According to HSE06@PBE, orthorhombic Ga2AlAs3 (space group No. 44) (+1.5% biaxial strain in (001), no Poisson relaxation) has a calculated VBM–CBM gap of 1.4 eV.

At the HSE06@PBE level, Na2TaNbO6 (space group R3) shows a calculated VBM–CBM gap of 4.6 eV.

According to DFT-PBEsol, monoclinic ordered Sn1.5GeSi0.5N4 (space group No. 12) (-1% uniaxial deformation along [001]) has a calculated VBM–CBM gap of 1.1 eV.

At the hybrid DFT (HSE06) level, tetragonal TeBr2 (space group No. 136) (P = 2 GPa) shows a calculated VBM–CBM gap of 1.2 eV.

At the DFT-PBE level, monoclinic Fe3CoNi2 (space group No. 12) shows a calculated VBM–CBM gap of 0.0 eV.

At the DFT (LDA) level, trigonal MgAl2CGe (space group No. 156) shows a calculated VBM–CBM gap of 0.0 eV.

According to HSE06@PBE, tetragonal Ru2Si3 (+0.75% biaxial strain parallel to (001)) has a calculated VBM–CBM gap of 0.7 eV. Experimentally, unstrained Ru2Si3 (tetragonal, P-4c2) has a band gap of 0.44 eV (high-temperature phase, above 1200 K, high-temperature resistivity).

At the PBE0@PBE level, cubic ZrO2 (space group Fm-3m) shows a calculated VBM–CBM gap of 6.1 eV. In experiments on it, the band gap is 5.8 eV (cubic fluorite, indirect).